Simulation summary

clean (0001) surface of cobalt, N atom (in C6H18N3Ti; bonded to 2 C and Ti; one of 2 alike) of the adsorbed product of the step Ti(NMe2)4 → Ti(NMe2)3* + NMe2*, coverage 1.19 per nm² | r2SCAN+rVV10 (remark: the product may have lower forms) | bonded N–C distance: 1.45 angstrom | bonded N–Ti distance: 1.93 angstrom | z − z(top heavy atom of the adsorbate-free surface): 3.5 angstrom
aqueous oxidation of the Si-H bond of SiH(CH3)2-H (a cluster model of hydrogen-rich SiC or SiCO) by HO2⁻, 3 further explicit waters, etchant at 1 mol/L, one-step oxidation | ωB97M-V/C-PCM//B3LYP-D4 (remark: this method missed its lab check; the change with temperature is unreliable) | log10 of the reaction rate per bond in 1/s from the Eyring equation at 80 °C with 1 M etchant: -0.8
c-Si, substitutional Ir dopant (Ir_Si), net spin 1 μB at charge 0 and 0 μB at charge -1 | r2SCAN (remark: one charge would lose its carrier to a band) | offset ΔQ of the potential energy curve minima for charge states 0 and -1: 2.09 amu^½ Å | largest single-atom relaxation between charge states 0 and -1: 0.11 angstrom
amorphous InGaZnO4, O atom (neighbours Ga at 1.86 Å (which has 4 O), In at 2.06 Å (5 O), In at 2.21 Å (6 O)), defect-free, quenched sample 8, rearranged to a lower form, 1 eV broadening, energy scale calibrated to ZnO's measured peak | r2SCAN with a full core hole (remark: such values missed their lab check; a learned potential made the glass) | O K-edge absorption onset at a cross section of 0.25 Mb: 531.38 eV | normalized first moment of the O K-edge XAS spectrum over 528–548 eV: 538.66 eV | location of the 1st of 3 maxima in the O K-edge absorption cross-section: 532.9 eV | position of the 2nd of 3 oxygen K-edge absorption peaks: 537.9 eV | energy of the 3rd of 3 absorption maxima at the oxygen K edge: 546.2 eV
GaSb (F-43m) with Be on 6.25% of the Ga sites (1.1×10²¹ cm⁻³), periodic array of neutral dopants, at the undoped r2SCAN+rVV10 lattice, no spin-orbit coupling | r2SCAN (remark: not checked against measurements) | hole Fermi energy Ev − EF of the undoped host at equal hole density in the rigid-band approximation: 0.388 eV | DOS at the Fermi level in the rigid-band approximation (undoped host, same hole density): 4.8e+21 per eV per cm³
bare Ir(111), ordered monolayer of the phosphonic acid C6H7O3P (R-PO(OH)2 → RPO3H* + ½ H2, R = phenyl), 5.24 molecules per nm², 2 per cell | rev-vdW-DF2 | average number of bonds to the surface: 2.5 per molecule | average length of the bonds between the molecule's oxygen and surface iridium: 2.24 angstrom
clean diamond(001)-2×1, neutral As atom on C's site, 1.01 nm² cell | r2SCAN+rVV10 (remark: a carrier lies partly on the slab's underside; includes a rearrangement of the surface; the reference's carrier lies at the surface, so it depends on that one's depth) | net Bader charge on the As atom in the outermost atomic layer: 0.90 e
4H-SiC (P63mc), interstitial As, 4H polytype, charge +5 | r2SCAN | on-site force constant of As along the softest direction: 28.1 eV/Å² | on-site force constant of As along the intermediate principal axis: 28.8 eV/Å² | on-site spring constant k_max of arsenic in the direction of greatest stiffness: 30.4 eV/Å²
baddeleyite-type HfO2, substitutional As on the Hf site (As_Hf), charge +1, no free-carrier scattering, 1e20 defects/cm³, averaged over directions | r2SCAN + T-matrix and Boltzmann transport (remark: this method missed its lab check on dopants that give free carriers; the defect's scattering is probably a little low; the host's anharmonic force constants fit less well than usual) | κL at 200 K: 16.5 W/(m·K) | κL at 400 K: 8.44 W/(m·K) | κL at 600 K: 5.87 W/(m·K)
monoclinic (P21/c) ZrO2 with Mg on 3.12% of the cation sites, compensating vacancies on 1.56% of the O sites and uncompensated vacancies on 3.12% of the O sites, stress-free, one quasi-random Zr31MgO61 cell | r2SCAN+rVV10 | Mg effective coordination number: 5.7 | mean bond length around Mg: 2.111 angstrom | Zr effective coordination number: 6.4 | mean bond length around Zr: 2.136 angstrom | O effective coordination number: 3.4 | mean bond length around O: 2.137 angstrom
α-Al2O3 (R-3c), substitutional Ta on the Al site (Ta_Al), charge +1, spin 1/2, about C1 symmetry, nucleus: O with 3 Al at 1.85 to 1.99 Å and 1 Ta at 2.01 Å, 2.01 Å from the atom with the most spin | PBEsol on HSE06 geometries | isotropic ¹⁷O hyperfine constant A_iso: 2.01 MHz | anisotropic ¹⁷O hyperfine coupling constant b (A∥ = a + 2b): -7.59 MHz | ¹⁷O nuclear quadrupole coupling e²Qq/h: 2.51 MHz | atomic spin population (Voronoi partitioning): 0.073 electrons
gas-phase oxidative addition RhCp(CO) + H2S → RhHCp(SH)(CO) | CCSD(T)//ωB97X-D3(BJ) (remark: the same calculation in ωB97M-V missed its lab check on transition metals' reaction enthalpies) | ΔH_rxn at 298 K: -157.2 kJ/mol
intermediate of the gas-phase ligand exchange Ir(acac)3 + BH3 → IrH(acac)2 + BH2OC(CH3)(CHC(CH3)(O)), singlet, with both the old and the new bonds; acac: acetylacetonate | ωB97X-D3(BJ) | entropy relative to the separated reactants at 298 K and 1 bar: -142.0 J/(mol K) | length of the additional Ir-B bond between the two reactants: 2.52 angstrom | Ir-B MBO (additional reactant–reactant bond): 0.22 | net charge of the first reactant fragment from Hirshfeld population analysis: 0.18 e
a-Si2N2O, reaction Si-O + H2S → Si-SH + H-O of one molecule with one Si-O bond, at one 1.64 Å bond picked as typical, with the attacked Si bonded to 1 O and 3 N, and the leaving O to 2 Si at an angle of 133° to the bond | rev-vdW-DF2 on r2SCAN+rVV10 geometries (remark: barely checked against measurements; a learned potential made the glass; other bonds change too; probably about 0.2 eV too low, to judge by coupled cluster on molecules; includes the molecule's move from another atom, where it may react more easily; the attacked bond doesn't fully break) | reaction barrier measured from the molecule's most stable state beside the bond: 2.10 eV
gas-phase oxygen transfer Rh(MeCp) + N2O → RhO(MeCp) + N2 | transition-state theory with Eckart tunneling on r2SCAN-D4//ωB97X-D3(BJ) (remark: the same calculation in ωB97M-V missed its lab check on rates; needs a change of spin, so may be far slower; overstated, as the saddle lies below the reactants; a far lower saddle may exist) | log10 k (k in cm³ molecule⁻¹ s⁻¹, 100 °C, triplet path, high-pressure limit): -9.4 | log10 k (k in cm³ molecule⁻¹ s⁻¹, 200 °C, triplet path, high-pressure limit): -9.4 | log10 k (k in cm³ molecule⁻¹ s⁻¹, 300 °C, triplet path, high-pressure limit): -9.3 | log10 k (k in cm³ molecule⁻¹ s⁻¹, 400 °C, triplet path, high-pressure limit): -9.3
Si0.5Ge0.5(100)-(2×1), with one F on each dimer atom, etch step (*Ge)2(*SiF)GeF + F2(g) → (*Ge)(*SiF)GeF2 + *GeF (F2 breaking the Ge-Ge back bond), 1.22 nm² cell | r2SCAN+rVV10 (remark: not checked against measurements; one random arrangement of the alloy) | E_ads before reaction (negative = bound): -0.28 eV
CH2CCHCHCHCCH(a) → CHCCHCHCHCCH(a) + H(a) on the Rh(100) facet | harmonic transition-state theory on r2SCAN+rVV10//rev-vdW-DF2 (remark: the same calculation in rev-vdW-DF2 missed its lab check on barriers) | log₁₀ of the forward rate constant kf (s⁻¹) at 200 °C: 11.3 | log₁₀ of the forward rate constant kf (s⁻¹) at 300 °C: 11.6 | log₁₀ of the forward rate constant kf (s⁻¹) at 400 °C: 11.8 | 300 °C reverse rate constant per site at unit coverages, log10(k/s⁻¹): 6.5 | base-10 logarithm of the reactive sticking coefficient at 300 °C: 0.0
gas-phase reaction SiI2(CH3)2 + HI → SiI3CH3 + CH4 | ωB97X-D3(BJ) | molar reaction entropy ΔrS at T = 298 K and p = 1 bar: -12.6 J/(mol K) | vibrational zero-point term in ΔrH: 8.5 kJ/mol
polar orthorhombic Hf0.5Zr0.5O2 whose cation sites are 3.12% Al and 3.12% Gd, with 1.56% of the O sites vacant to compensate, stress-free, one quasi-random Hf15Zr15AlGdO63 cell, uniform polarization reversal with the polar and spacer layers swapping roles | r2SCAN (remark: the same calculation in r2SCAN+rVV10 missed its lab check; another path to the same state is lower; real films switch at far lower fields) | forward-switching intrinsic Ec, from the steepest gradient of the energy–polarization path: 12.7 MV/cm | ideal coercive field from the steepest point of the switching energy profile, backward: 7.6 MV/cm
amorphous In-Ga oxide (In:Ga = 1:5), Ga atom (bonded to 4 O; 1.90 Å from the defect) at an O vacancy with two H 4.2 and 7.2 Å away (charge +2; as one H on metal and a hydroxyl; the missing O was bonded to 3 Ga; the metals nearest to the vacant site are Ga at 1.9 Å, Ga at 2.2 Å, Ga at 2.3 Å, Ga at 3.0 Å and Ga at 3.0 Å) | LAK on r2SCAN geometries (remark: such values missed their lab check; a learned potential made the glass) | quadrupole interaction constant C_Q of the ⁷¹Ga nucleus: 18.2 MHz
bare InAs(110), reaction SiH3(NiPr2) → SiH3* + NiPr2* (dissociative adsorption), 1.57 nm² cell | rev-vdW-DF2//r2SCAN+rVV10 (remark: r2SCAN+rVV10 missed its lab check on barriers; a lower path may exist) | ΔE‡ (from the adsorbed state): 1.38 eV | apparent activation energy (TS relative to the separated reactants): 0.76 eV | energy barrier of the reverse step: 0.66 eV | energetic span δE, max(Ej − Ei) with state j after state i: 1.38 eV
a 4-atom Mn cluster on Ag(111), lowest form found, unreacted with the surface | r2SCAN+rVV10 (remark: this method missed its lab check) | binding energy per atom relative to isolated adatoms (positive = bound): 0.41 eV | reaction energy for cluster(N) → cluster(N−1) + isolated adatom, all adsorbed: 0.61 eV | average energy per atom needed to remove all atoms of the cluster from the surface to vacuum as free atoms: 2.42 eV | energy to split into supported clusters of 2 and 2 atoms: 1.11 eV
transition state for conversion of TaF5 and CH3CH2OH into Ta(CH3CH2O)F4 and HF by homogeneous vapor-phase protonolysis, singlet path | ωB97X-D3(BJ) | length of the developing hydrogen–fluorine bond: 1.05 angstrom | Mayer bond order between the bond-forming H and F atoms: 0.65
wurtzite Al0.67Sc0.33N(0001) capacitor with short-circuited Pt(111) electrodes, 8 cation planes thick, ordered alloy with zigzag chains of the rarer cation, fcc Pt strained to fit the film, abrupt single-domain model, polarized from bottom to top, with one N vacancy in the layer of cation plane 3 from the bottom, one per 55 Å², neutral cell | spin-polarized r2SCAN+rVV10 on geometries relaxed without spin (remark: not checked against measurements) | uncorrected E_vac relative to N2 at 0 K: 3.96 eV
gas-phase reaction Al(CH3)2F + HF → Al(CH3)F2 + CH4 | PW6B95-D3(BJ)//ωB97X-D3(BJ) (remark: the same calculation in ωB97M-V missed its lab check on activation energies) | enthalpy of activation at 298 K (singlet pathway, from separated reactants): -24.3 kJ/mol
cubic ZrC (Fm-3m), migration of the B interstitial | RPBE + harmonic transition-state theory on rescaled r2SCAN geometries and vibrations (remark: not checked against measurements; most of the impurity would be trapped at vacancies, so a measured diffusivity would be lower) | base-10 logarithm of the diffusivity D (m²/s) at 100 °C: -13.3 | base-10 logarithm of the diffusivity D (m²/s) at 400 °C: -10.4 | base-10 logarithm of the diffusivity D (m²/s) at 800 °C: -9.1 | Arrhenius activation energy Ea of diffusion at 400 °C: 0.47 eV | base-10 logarithm of the Arrhenius prefactor for diffusion in m²/s at 400 °C: -6.9
wurtzite GaN (P63mc), S–vacancy complex (S_N–Va_N), in its lowest form at each charge | HSE06 (remark: not checked against measurements) | P_min (q = 0), lowest principal value of the elastic dipole tensor Pij (P > 0 for expansion): 4.2 eV | intermediate eigenvalue of the elastic dipole tensor in charge state 0 (positive for lattice expansion): 10.7 eV | largest eigenvalue of the defect force-dipole tensor at charge 0 (positive when the defect expands the lattice): 26.7 eV
the reaction SiH3CH3* → SiH2CH3* + H* on Si-terminated TaSi2(10-12) precovered with 7.9 Br per nm², 1.53 nm² cell | harmonic transition-state theory on optB88-vdW//rev-vdW-DF2 (remark: the same calculation in rev-vdW-DF2 missed its lab check on clean surfaces' barriers; the layer has a lower arrangement that the search missed; the surface itself rearranges; the layer rearranges into a higher form than its reference, and a lower one may exist; may include a further rebuilding of the surface; only an estimate, as no saddle converged) | log10 of the unblocked reaction probability per gas-surface encounter at 300 °C (no blocking by the layer): -11.5
SiHCl3(ad) → SiCl3(ad) + H(ad) on Co/Si-terminated CoSi(100) precovered with 8.5 × 10¹⁴ Cl atoms/cm², 1.17 nm² cell | harmonic transition-state theory on RPBE//rev-vdW-DF2 (remark: the surface itself rearranges; the layer rearranges into a higher form than its reference, and a lower one may exist; may be too fast, as any rise to the separated fragments isn't counted; the reactant is unbound in this method, so this means little) | log₁₀ of the forward rate constant kf (s⁻¹) at 200 °C: -25.7 | log₁₀ of the forward rate constant kf (s⁻¹) at 300 °C: -19.1 | log₁₀ of the forward rate constant kf (s⁻¹) at 400 °C: -14.5
tetragonal WSi2 (I4/mmm), substitutional Ga on the Si site (Ga_Si), rich limits set by the pure elements or spontaneous vacancies, ignoring other compounds | PBEsol on r2SCAN geometries (remark: not checked against measurements; may not be converged with the cell's size) | heat of solution of bulk gallium at the W-rich limit: -0.13 eV | heat of solution of bulk gallium at the Si-rich limit: 0.54 eV
inward diffusion of O at the stepped Ru(10-15) surface, the most weakly bound atom of an adsorbed layer of 14.8 O atoms/nm² (15 per cell), with the others left on the surface, from its most stable site up to 2.15 Å deep to that 2.15 to 4.3 Å deep | RPBE + harmonic transition-state theory on rescaled rev-vdW-DF2 geometries and vibrations (remark: not checked against measurements) | log₁₀[k(200 °C)/s⁻¹]: -12.8 | log₁₀[k(300 °C)/s⁻¹]: -8.3 | log₁₀[k(400 °C)/s⁻¹]: -5.2
the gas-phase protolysis Cu(dmap)2 + HCOOH → Cu(HCOO)(dmap) + Hdmap, Hdmap: 1-dimethylamino-2-propanol, dmap: 1-dimethylamino-2-propoxide | collision-limit rate theory on PW6B95-D3(BJ)//ωB97X-D3(BJ) (remark: the same calculation in ωB97M-V missed its lab check on rates; no saddle was found, and the real rate may be far lower) | log10 rate constant (upper bound, cm3 molecule-1 s-1, 100 °C, high-P limit): -9.5 | log10 rate constant (upper bound, cm3 molecule-1 s-1, 200 °C, high-P limit): -9.4 | log10 rate constant (upper bound, cm3 molecule-1 s-1, 300 °C, high-P limit): -9.4 | log10 rate constant (upper bound, cm3 molecule-1 s-1, 400 °C, high-P limit): -9.3